Calculated properties

formula	symmetry	case	method	remark	formation energy [eV]
Al7As4Sb3	Cm	neutral arsenic-on-antimony antisite defect (site 3 of 3), 28-atom cell, from the pure elements	DFT (PBEsol)	-	-0.6
Ta2W2Mo3P7	P3m1	neutral Mo-on-P antisite (site 4 of 7), 56-atom cell, from the pure elements	HSE06 hybrid DFT	doubtful: it includes the strain energy of another functional's geometry	5.2